Calculated properties

According to r2SCAN meta-GGA, the Sn_Al defect (11-fold site) in Pt2Al3 in P-3m1, no. 164 (under -0.8% of biaxial strain in the (0001) plane, 1 in 27) has a density of states within about 0.4 eV of the Fermi level of 0.164 states/eV per atom.
At the GGA-PBEsol level, the Al_Si defect in WSiC2 in P6_3mc, no. 186 (1 in 8) shows a density of states within about 0.4 eV of the Fermi level of 0.391 states/eV per atom.
According to GGA-PBE, LiC6 in P6/mmm (under -3% of biaxial strain in the (0001) plane) has a density of states within about 0.4 eV of the Fermi level of 0.164 states/eV per atom.
At the GFN1-xTB (tight binding) level, the Al_Si defect in Si4Ge3C in P-43m, no. 215 (12.5% Al) shows a density of states within about 0.4 eV of the Fermi level of 0.300 states/eV per atom.
According to r2SCAN meta-GGA, WP in P-6m2 has a density of states within about 0.4 eV of the Fermi level of 0.346 states/eV per atom.
According to r2SCAN meta-GGA, a neutral Pt vacancy in Pt in Fm-3m (27-atom cell) has a density of states within about 0.4 eV of the Fermi level of 1.392 states/eV per atom.
According to r2SCAN meta-GGA, the Hf_Ni[0] defect in HfNi4As2 in P4_2/mnm, no. 136 (28-atom cell) has a density of states within about 0.4 eV of the Fermi level of 0.599 states/eV per atom.
According to GGA-PBEsol, Zr4CN3 in Pm-3m, no. 221 (remark: doubtful) has a density of states within about 0.4 eV of the Fermi level of 0.296 states/eV per atom.